DFT results

The recoil ejection of Si(OH) from the surface of amorphous Si2N2O with 1.7 NH2, 3.4 OH and 3.4 NH per nm² (kick along the outward normal to the group Si(OH) as a whole, which has 1 Si-O and 2 Si-N bonds to the surface and whose Si lies 2.26 Å below the highest atom, 1.18 nm² cell at 0 K) was studied in r2SCAN molecular dynamics (remark: not checked against measurements; a learned potential made the glass), where its outward kinetic energy left to the fragment of 1 Si, 1 N, 2 H and 1 O once it has escaped (estimated after a recoil of 21.47 eV) equals 1.77 eV and its outward kinetic energy left to the fragment of 1 Si, 1 N, 2 H and 1 O once it has escaped (estimated after a recoil of 24.34 eV) equals 5.06 eV.